Within r2SCAN + T-matrix and Boltzmann transport, Sn-site In in rutile tin dioxide (charge state -1, free-carrier scattering neglected, defect concentration 1 × 10²⁰ cm⁻³, directionally averaged) (remark: this method missed its lab check on dopants that give free carriers; the defect's scattering is probably a little low) is found to have a drop in κ_lat at T = 300 K of 6.5 % and an increase in inverse thermal conductivity at 300 K of 1.5 m K/kW.

Within LAK on r2SCAN geometries, an O atom (bonded to 4 In at 2.15 to 2.24 Å) in amorphous In-Zn oxide (In:Zn = 5:1) (defect-free, quenched sample 1) (remark: such values missed their lab check; a learned potential made the glass) is found to have a ¹⁷O quadrupolar coupling constant C_Q of 2.71 MHz.

Within RPBE//rev-vdW-DF2, the surface reaction Mo(NH2)I4(ads) → Mo(NH)I4(ads) + H(ads) on the Mo/N-terminated (001) plane of β-Mo2N is found to have an E_a from the adsorbed reactant of 1.25 eV.

A Zn atom (bonded to 4 O; 2.97 Å from the defect) at interstitial H (charge -1; as H on metal; nearest metals Ga at 1.6 Å, Zn at 2.6 Å, Zn at 2.9 Å, Zn at 3.0 Å and Zn at 3.0 Å) in amorphous 1:1:4 indium-gallium-zinc oxide was studied in DFT-r2SCAN (remark: such values missed their lab check; a learned potential made the glass; usually not the lowest form at this charge), where its ⁶⁷Zn quadrupole coupling constant (C_Q) equals -22.7 MHz and its quadrupolar asymmetry parameter η_Q equals 0.45.

The reaction [C7H5O2]* + HfCl4 → Cl* + [C7H5O2]HfCl3 at a full inhibitor layer of benzoic acid (bound by PhCOOH + NH2* → C7H5O2* + NH3; 4.3 per nm²) on amorphous Si3N4 film surface with NH2 and NH site densities of 4.3 and 4.3 nm⁻², respectively (1.16 nm² surface unit cell, gas-phase pressure of 10 Pa) was studied in transition-state theory on HSE06-D3(BJ)//r2SCAN+rVV10 (remark: not checked against measurements; a higher saddle may lie on the way; its edge-sharing tetrahedra may be unusually reactive; one patch of a glass that a learned potential made; the slab has a lower form; with estimated vibrations), where its log10 of net reaction events per site per second at 150 °C, disregarding competing reactions equals -28.9, its log10 of net reaction events per site per second at 250 °C, disregarding competing reactions equals -23.7 and its log10 of net reaction events per site per second at 350 °C, disregarding competing reactions equals -20.2.

The reaction Zn* + 2 Cl* + Hacac(g) → Zn vacancy + ZnCl(acac)(g) + HCl(g) at a top Zn atom (originally bonded to 4 Cl) on δ-ZnCl2(100) surface (1.82 nm² surface cell) was studied in ωB97M-V//r2SCAN+rVV10 (remark: r2SCAN+rVV10 missed its lab check on which materials etch), where its overall ΔE per removed atom equals 2.58 eV.

Within DFT-HSE06, interstitial Ru in zincblende gallium arsenide in F-43m (lowest-energy configuration for each charge state) is found to have a defect relaxation volume in charge state +1 at E_F = E_VBM of 6.7 Å3, a relaxation volume in charge state +1 with the Fermi level at the conduction band minimum of 25.4 Å3, a minimum dE_f/dε over defect orientations for biaxial tensile strain in the (001) plane, q = +1, E_F at the VBM of -70 meV/%, a (dE_f/dε_∥)_max over orientations, (001) biaxial strain, tension positive, q = +1, E_F = E_VBM of 36 meV/%, a lowest slope of formation energy vs. tensile strain among defect orientations, uniaxial stress along [110], charge +1, Fermi level at the valence band maximum of -34 meV/% and a maximum strain derivative of the defect formation energy over orientations, uniaxial tension along [110], charge state +1, Fermi level at the VBM of 18 meV/%.

Within r2SCAN+rVV10 on rev-vdW-DF2 geometries, an ordered monolayer of the phosphonic acid C2H7O3P (R-PO(OH)2 → RPO3H* + H*, R = ethyl, H* on a surface anion) on clean monoclinic ZrO2(-111) (packing density 2.25 molecules/nm², 1 per supercell) (remark: this kind of calculation missed its lab check; such changes were mostly too negative; protons moved, so the layer isn't quite the equation's product) is found to have a Φ_coated − Φ_uncoated (step in E_vac at zero band bending) of -1.13 eV.

The C–vacancy pair in diamond cubic silicon in Fd-3m (net spin moment: 1 μB for charge +1, 0 μB for charge 0) was studied in DD-r2SCAN (remark: the spin is unsure; may be a broken-symmetry spin state; such barriers missed their lab check, and real ones can be far lower), where its non-radiative electron-capture barrier by Marcus theory, starting from charge state +1 equals 1.00 eV, its classical activation energy for hole capture at charge 0, from the CC diagram equals 0.01 eV and its Marcus activation energy for hole capture by the defect in charge state 0 equals 0.00 eV.

gaseous AlCl2(Me-amd) (name: dichloro(N,N'-dimethylacetamidinato)aluminium) was studied in B2GP-PLYP-D3(BJ)//ωB97X-D3(BJ) (remark: not checked against measurements; the ion is at best metastable; a dipole-bound anion wouldn't show in this basis), where its adiabatic electron affinity equals -0.13 eV.

Within DFT-r2SCAN, an O atom (bonded to 4 In at 2.15 to 2.27 Å) in amorphous In2O3 (a-In2O3) (quenched sample no. 3, free of defects) (remark: such values missed their lab check; a learned potential made the glass) is found to have a ¹⁷O quadrupolar coupling constant C_Q of -1.73 MHz and a quadrupolar asymmetry parameter η_Q of 0.66.

Within a collision-limit estimate on r2SCAN-D4//PBE0-D3(BJ), the gas-phase reaction Cr(CO)6 → Cr(CO)5 + CO (remark: not checked against measurements) is found to have a log10 of an upper bound on the high-pressure rate constant in s⁻¹ at 200 °C of -1.7, a log10 of an upper bound on the high-pressure rate constant in s⁻¹ at 300 °C of 1.9 and a log10 of an upper bound on the high-pressure rate constant in s⁻¹ at 400 °C of 4.4.

A free-standing 0.64 nm thick (0001) film of Ru (ruthenium) in P63/mmc (thickness: 3 atomic layers, adsorbate: F (ordered, top side only), coverage: 7.9 atoms/nm²) was studied in PBEsol on rescaled r2SCAN geometries (remark: not checked against measurements), where its surface binding energy per adsorbed F atom with respect to ½ F2 (negative if favourable, not ZPE-corrected) equals -2.98 eV.

Within transition-state theory on optB88-vdW//r2SCAN+rVV10, AlCl3 adsorbed on a full inhibitor layer of (dimethylamino)trimethylsilane (bound by SiMe3(NMe2) + H* → SiC3H9* + C2H7N; 0.7 per nm²) on methylated amorphous SiO2 (a model of SiOCH), with 2.8 Si-CH3 and 1.4 OH per nm² (1.45 nm² cell) (remark: not checked against measurements; one patch of a glass that a learned potential made; the slab may have a lower form; with estimated vibrations) is found to have an Arrhenius E_a for molecular desorption at 250 °C of 1.14 eV, a lg(k_des/s⁻¹), molecular desorption, T = 150 °C of 4.3, a lg(k_des/s⁻¹), molecular desorption, T = 250 °C of 7.0 and a lg(k_des/s⁻¹), molecular desorption, T = 350 °C of 8.7.

MoO2Cl2 adsorbed on bare (0001) face of cobalt (0.84 nm² surface unit cell, gas-phase pressure of 10 Pa) was studied in transition-state theory on rev-vdW-DF2//r2SCAN+rVV10 (remark: this method missed its lab check on desorption), where its lg θ_eq for molecular adsorption at 250 °C, with no reactions considered equals 0.0.

S-site I in 2H-molybdenum disulphide in P63/mmc was studied in r2SCAN+rVV10 with HSE06 band edges (remark: this method missed its lab check), where its donor level (0/+) above E_v equals 1.06 eV, its donor level (0/+) below E_c equals 0.42 eV, its acceptor level (-/0) above E_v equals 1.35 eV and its acceptor level (-/0) below E_c equals 0.13 eV.

A Ga atom (with a share of the trapped electrons; neighbours O at 1.85, 1.93, 2.04 and 2.12 Å; nearest metal Ga at 2.48 Å; 2.69 Å from the defect) at interstitial H (charge -1; as a hydroxyl; nearest metals Ga at 2.4 Å, Ga at 2.7 Å, Ga at 3.6 Å, Ga at 3.7 Å and Ga at 3.7 Å) in amorphous Ga2O3 (a-Ga2O3) was studied in LAK on r2SCAN geometries (remark: such values missed their lab check; a learned potential made the glass; metals trap two of the electrons, and in HSE06 such forms are almost never as stable as charge +1), where its ⁷¹Ga quadrupolar coupling constant C_Q equals -17.4 MHz and its quadrupolar asymmetry parameter η_Q equals 0.81.

An O atom (bonded to 3 Ga at 1.86 to 1.89 Å) in a-InGaZnO4 at a low density of 5.53 g/cm³ (quenched sample no. 6, free of defects) was studied in r2SCAN with semicore states (remark: such values missed their lab check; a learned potential made the glass), where its ¹⁷O quadrupolar coupling constant C_Q equals 5.55 MHz.

the electron-induced dipolar dissociation of gaseous HfOCl into Cl⁻ and HfO⁺ was studied in PBE0-D3(BJ)//ωB97X-D3(BJ) (remark: not checked against measurements), where its thermochemical threshold at 0 K equals 8.63 eV.

V_O in amorphous In-Ga-Zn-O (In:Ga:Zn = 5:1:6 at. ratio) (model 3 (162 atoms/cell), Fermi level at E_C, reservoir ½O2) was studied in DFT-r2SCAN (remark: a learned potential made the glass; not checked against measurements), where its E_form (q = +2, most stable site) equals 1.18 eV.

Zr at a substitutional site in diamond-cubic germanium in Fd-3m (charge q = 0, with off-site relaxation of Zr) was studied in DFT-PBEsol (remark: from a small supercell, whose images affect the defect strongly), where its Zr–Ge distance for the 3 nearest Ge atoms among the neighbors of Zr and of its initial site equals 2.57 Å, its Zr–Ge distance (4th nearest Ge among the neighbors of Zr and of its original site) equals 2.92 Å and its zirconium–germanium separation for the 5th to 7th nearest Ge atoms in the combined coordination environment of Zr and its original site equals 3.16 Å.

a free-standing (101) film of 8 cation layers cut from polar orthorhombic (Pca21) HfO2 (polar axis c, with 1 × (Cl⁻ added on the positive face and H⁺ added on the negative face) per 36 Å² cell) was studied in one-shot HSE06 on r2SCAN+rVV10 orbitals and geometries (remark: not checked against measurements; sensitive to the arrangement of H; the k-mesh can miss a band edge), where its electron affinity from the bulk CBM at the positive polar surface equals 2.10 eV and its depth of the bulk conduction band minimum below the vacuum level of the negative polar face equals 0.71 eV.

The reaction MoCl5 → MoCl4* + Cl* at a full inhibitor layer of methanethiol (bound by MeSH → CH3S* + ½ H2; 6.2 per nm²) on pristine TiN(100) (1.78 nm² supercell) was studied in r2SCAN+rVV10 (remark: not checked against measurements; the top may be a constrained point on the way into the layer), where its E_TS − E(separated reactants) equals -1.27 eV and its transition-state destabilization by the inhibitor (positive if raised), inhibited minus uninhibited surface at their respective best sites equals 4.35 eV.

Within PBEsol on rescaled r2SCAN geometries, a free-standing 0.99 nm thick (0001) film of WC (tungsten carbide) in P-6m2 (atomic layers: 7, termination: W on both faces) (remark: this method missed its lab check on elements' work functions) is found to have an electron work function of 4.99 eV.

W segregated at the Σ9 (221)[1-10] symmetric tilt grain boundary in fcc Cu (solute swapped for a Cu atom 0.5 Å from the plane of the boundary, one per 0.77 nm² of boundary area) was studied in DFT-r2SCAN (remark: this method missed its lab check), where its segregation energy ΔE_seg from a bulk Cu substitutional site (negative if bound) equals 0.22 eV.

The reaction (O)2Al(OiPr)* + H2O → (O)2Al(OH)* + iPrOH (co-reactant's ligand exchange; following O-H* + AlMe2(OiPr) → O-AlMe(OiPr)* + CH4 and then O-H* + O-AlMe(OiPr)* → (O)2Al(OiPr)* + CH4; the grafted Al is bonded to one Al, two O and one OH of the surface) on hydroxylated α-Al2O3(0001), with 15.3 bridging OH per nm² (1.37 nm² cell) was studied in r2SCAN+rVV10, where its Bader net atomic charge on the reacting Al atom, transition state equals 2.59 e and its Bader net atomic charge on the reacting H atom, transition state equals 0.62 e.

4-atom Al nucleus on a Rh(111) substrate (adsorbed without reacting with the surface) was studied in DFT-PBEsol (remark: the same calculation in r2SCAN+rVV10 missed its lab check; a larger cell may hold a lower, longer shape), where its energy of the heaped or upright form less the flat-lying form equals 1.79 eV.

interstitial H in amorphous In-Sn-Zn oxide (In:Sn:Zn = 3:1:2) (charge -1, with H bonded to In at 1.81 Å, and 2.62 Å from the nearest O) was studied in DFT-r2SCAN (remark: a learned potential made the glass; this method's wavenumbers just missed their lab check), where its wavenumber of the stiffest harmonic H mode equals 1481 cm⁻¹ and its q_Bader(H) equals -0.44 e.

Within RPBE, Mn_Ir at the Σ3 (111)[1-10] STGB in CsCl-type IrAl (Γ = 1/0.62 atoms/nm²) (remark: not checked against measurements) is found to have a segregation energy at the most stable site, relative to a substitutional site in bulk IrAl (negative = favorable segregation) of 0.45 eV.

gaseous IrF(CO)⁺ (doublet, cation of: carbonylfluoroiridium) was studied in B2GP-PLYP-D3(BJ)//ωB97X-D3(BJ), where its electronic energy difference E(quartet) − E(doublet) equals 0.26 eV.

the gas-phase dissociative ionization e⁻ + WOS2 → WOS + S⁺ + 2 e⁻ was studied in B2GP-PLYP-D3(BJ)//ωB97X-D3(BJ) (remark: not checked against measurements; a ground state's spin is unsure), where its thermochemical threshold at 0 K equals 15.19 eV.

Within ωB97M-V/C-PCM//B3LYP-D4, germanium–fluorine bond rupture by water in [GeF4–F]⁻(aq) (microsolvated by 3 additional waters, in pure water, associative channel) (remark: this method missed its lab check; in ωB97M-V/SMD it lies below a neighboring minimum, so is no barrier from that side) is found to have a relative Gibbs energy of TS2 (hydrogen transfer, 25 °C, separated reactants as zero) of -10.0 kJ/mol.